crystal & space group & method & energy of mixing from CsNa5Bi2 and CsLi5Bi2 in the P3m1 structure [meV/atom] \\
\hline
ordered Cs0.5NaLi1.5Bi & P3m1 & HSE06 & 29.56 \\